- the gas-phase dissociative electron attachment e⁻ + SeH(hmds) → SeH + hmds⁻, hmds: bis(trimethylsilyl)amido: PBE0-D3(BJ)//ωB97X-D3(BJ) (remark: not checked against measurements) reaction threshold energy from thermochemistry at 0 K 0.07 eV
- VN (Fm-3m), in tension along [100], other stresses relaxed: DFT-r2SCAN (remark: in r2SCAN the structure is unstable, or nearly so, even before it's strained; run without spin, though a magnetic state lies lower at the highest stress) true tensile stress at 15% strain 33.2 GPa, true tensile stress at 17.5% strain 32.8 GPa, true tensile stress at 20% strain 31.8 GPa
- the reaction Rh(C2H4)2(acac)* → Rh(CH3C(O)CHC(CH2)O)(C2H4)2* + H* on Rh(211) precovered with 5.6 Al per nm², 1.78 nm² cell, acac: acetylacetonate: harmonic transition-state theory on rev-vdW-DF2 (remark: this method missed its lab check on clean surfaces' barriers; may be too fast, as any rise to the separated fragments isn't counted) log10 γ at 300 °C, γ = reaction probability per gas-surface collision 0.0
- MoOCl4 + HF → Mo(OH)Cl4F (addition, gas phase): ωB97X-D3(BJ) entropy change of the reaction at 298 K and 1 bar -129.0 J/(mol K), ZPE contribution to the enthalpy of reaction 7.8 kJ/mol
- gaseous [AlI3]2, name: aluminium triiodide dimer: binary-encounter-Bethe (BEB) theory on G0W0 levels//ωB97X-D3(BJ) (remark: this method missed its lab check) total electron-impact ionization cross section at the peak 38.2 Å²
- the reactant complex of the gas-phase protolysis Zn(C2H5)(NH2) + NH3 → Zn(NH2)2 + C2H6, singlet: PBE0-D3(BJ)//ωB97X-D3(BJ) (remark: not checked against measurements) relative enthalpy at 298 K (vs. separated reactants) -42.3 kJ/mol
- V_O+H complex in a-InHfO with In:Hf = 5:1, mean over sites: r²SCAN + transition-state theory (remark: a learned potential made the glass; not checked against measurements; in r2SCAN it would probably ionise first at some sites) log10 of the rate in Hz at 100 °C for the lowest-barrier hop that takes H off a metal and into a hydroxyl, charge +1 -2.4, log10 of the rate in Hz at 250 °C for the lowest-barrier hop that takes H off a metal and into a hydroxyl, charge +1 1.9, log10 of the rate in Hz at 400 °C for the lowest-barrier hop that takes H off a metal and into a hydroxyl, charge +1 4.4
- a-InGaZnO4, reaction Zn-O + H2 → Zn-H + H-O of one molecule with one Zn-O bond, at one 2.05 Å bond picked as typical, with the attacked Zn bonded to 5 O, and the leaving O to 2 In and 2 Zn at angles of 94°, 101° and 118° to the bond, before the molecule comes: r²SCAN+rVV10 (remark: a learned potential made the glass) Bader charge on Zn at the site of attack 1.33 e, Bader charge of the leaving oxygen -1.25 e
- a Si vacancy with added H near the interface of Si3N4 on Si(001), 3.8 Å into the Si from interface 1: HISS (remark: one site in one model; the defect moves or rebonds away from this site; includes a wider rearrangement of the stack; a broken-symmetry spin state; not checked against measurements) hydrogen binding energy referenced to the free atom for a Fermi level at the silicon conduction band edge (positive when bound) 2.27 eV
- hydroxyl-terminated hexagonal La2O3(0001) with a surface OH density of 10.0 nm⁻², surface O atom (bonded to 2 La, and to Ta of the adsorbate; 0.2 Å below the adsorbate-free surface's top heavy atom) beside the adsorbed product of the step O-Ta(NtBu)(NEt2)2* + H2O → O-Ta(NtBu)(NEt2)(OH)* + HNEt2 (earlier: Ta(NtBu)(NEt2)3 binds at O-H and loses NEt2 as HNEt2), coverage 0.83 per nm²: PBEsol ΔSCF on r²SCAN+rVV10 geometries (remark: its lab check passed, but had no case like this; one of several forms of this termination; the surface is metastable, as it has a lower form; the substrate's O line converged slowly; the product may have lower forms; a little less sure, as it converged slowly) O 1s chemical shift referenced to the substrate's own O 1s line 0.83 eV
- clean Ru(0001), surface Ru atom (bonded to H and 9 Ru; level with the adsorbate-free surface's top heavy atom) beside intact adsorbed W(NtBu)2(NMe2)2, coverage 0.63 per nm²: PBEsol ΔSCF on r²SCAN+rVV10 geometries (remark: its lab check passed, but had no case like this; partly dissociated, with a bond stretched by over 18%; at best metastable, as a reacted form is lower) Ru 3d5/2 binding energy (referenced to the Fermi level, calibrated to one measured line) 279.67 eV, Ru 3d5/2 chemical shift referenced to the substrate's own Ru 3d5/2 line -0.32 eV
- hydroxylated α-cristobalite SiO2(101) (single silanols, 4.9 OH/nm²), band of the C-C stretch of CH bonded to two C and Hf (mixed with the rock of CH3 bonded to N; the lower in wavenumber of 2 such; one mode per cell) at the reacting site before the step O-Hf(C5H5)(NMe2)2* → O-HfH(C5H5)(NMe2)* + MeN=CH2 (earlier: HfCp(NMe2)3 binds at O-H and loses NMe2 as HNMe2), 1.6 nm² cell: rev-vdW-DF2 (remark: such values missed their lab check in r2SCAN+rVV10) harmonic vibrational wavenumber ν̃ 1124 cm⁻¹
- 2H-MoTe2:P (P63/mmc, [P] = 4.1×10²⁰ cm⁻³, 1.56% of Te sites), bulk layered crystal, periodic array of neutral dopants, at the undoped r2SCAN+rVV10 lattice, no spin-orbit coupling: LAK on r²SCAN+rVV10 geometries (remark: not checked against measurements) total magnetization per dopant atom 0.99 μ_B, local magnetic moment of P 0.16 μ_B, spin moment on the atoms adjacent to P 0.25 μ_B
- GaN(10-10) (clean surface), surface Ga atom (bonded to 3 N, and to Cl of the adsorbate; 0.1 Å below the adsorbate-free surface's top heavy atom; one of 2 alike) beside reacted Si2Cl6 (split into Cl4Si2 (on Ga and N) and 2 × Cl (on Ga)), coverage 1.01 per nm²: r²SCAN on r²SCAN+rVV10 geometries (remark: other products may be lower) Bader effective charge of gallium in the ground state 1.61 e, final-state partial charge on Ga from Bader analysis, including the charge of the core hole 1.84 e, initial-state Ga 2p3/2 CLS range over like atoms (max − min) 0.06 eV
- aqueous [Co(C2H7NO)2(H2O)2]³⁺, octahedral, singlet, ligand bound by 2 alcohol OH and 2 amine N, protonated at coordinated alcohol O ×2; ligand, in any protonation state: ethanolamine: B3LYP-D4/C-PCM with 12 explicit outer waters mean bond length from Co to the ligand's alcohol OH 1.942 Å, d_av(Co–N_amine) 1.931 Å, mean Co–O(water) bond distance 1.927 Å, number of H-bonds donated by the solute to the outer waters 9, hydrogen-bond number N_HB (donor: outer waters, acceptor: solute) 0.00
- AlAs (F-43m) with Te on 3.12% of the As sites (6.8×10²⁰ cm⁻³), periodic array of neutral dopants, at the undoped r2SCAN lattice, no spin-orbit coupling: LAK on r²SCAN geometries (remark: the same calculation in HSE06 missed its lab check) calculated dopant-induced band-gap change ΔE_g between host-derived band edges 0.001 eV